First-principles data

r²SCAN+rVV10 gives HgAl2PoTe3 [Cm] a volume of 32.8 Å³/atom.
DFT-r2SCAN gives LaThPS3 [P21/m] a formation energy of -2.04 eV/atom.